According to PET-OMAD-S (machine-learned potential), RuO2 (P42/mnm) has a stiffness matrix element C44 of 103.2 GPa and a Poisson's ratio from the Hill-averaged bulk and shear moduli of 0.344.
At the DFT (LDA) level, tetragonal LiBSiO4 (I-4) (at a pressure of 10 GPa) shows a calculated energy band gap of 7.0 eV.